First-principles data

Formula; Space group; Case; Functional; Remark; Result
GeSb2Se2Te2; -; free-standing 2D crystal; PBE0@PBE; -; calculated band gap 0.81 eV
ZrSe; #194; -; DFT-PBE; -; "DOS near EF (about ±0.2 eV) 0.369 states/eV per atom; average electron speed at the Fermi level 4.207 10⁵ m/s"
PbCdH4; P4/mmm; at 4 GPa; DFT-PBE; -; DOS near EF (about ±0.2 eV) 0.094 states/eV per atom
ordered GaTe0.5Se0.5; -; free-standing 2D crystal, uniaxial strain εxx = +3%, x ∥ shortest lattice vector; DFT-PBE; -; lowest ω_opt(Γ) (< 0 if imaginary) 47.31 cm-1
MgPbF4; Pmn21; -; DFT (LDA); -; V/N 12.3 A^3/atom
ZrTi3O8; P2/m; -3% biaxial strain in the (010) plane; SCAN; -; calculated lowest direct bandgap 2.465 eV
δ-MoN; P63mc; -; DFT (LDA); -; DOS near EF (about ±0.4 eV) 0.394 states/eV per atom
GeBi4Te7; #164; under 6 GPa; rVV10; -; V/N 30.9 A^3/atom
NaLiTaVO6; #146; (11-20) in-plane biaxial strain of +1.2%; PET-OMAD-S+D3(BJ) (machine-learned potential); -; V/N 10.5 A^3/atom
Co3Ni4Si4; P3m1; -; MACE-MPA-0 (machine-learned potential); -; bulk modulus B0 199 GPa
Pt2Cu3Al5; P4/mmm; +0.75% biaxial strain in the (001) plane; DFT-PBE; -; out-of-plane strain ε⊥ for the (001) orientation -1.039 %
SnSi2; #119; (110) biaxial strain, ε∥ = +1.6%, ε⊥ = 0; GFN1-xTB (tight binding); -; "strain energy Es 6.336 meV per atom; mean in-plane stress σ∥ (positive = tensile) 2.434 GPa"
antiperovskite Ca3NBi; #221; -; DFT-PBEsol; without LO-TO splitting; highest Γ-point phonon frequency 305 cm-1
Ga2Ge4O11; #2; -; PBE0@PBE; -; calculated lowest direct bandgap 4.626 eV
willemite-II silicon nitride; -; under 15 GPa; DFT (r2SCAN); -; enthalpy with the P63/m phase taken as zero 24.27 meV per atom
LiSrGaP2; #119; +2% axial strain in the [110] direction; DFT-PBEsol; -; V/N 19.4 A^3/atom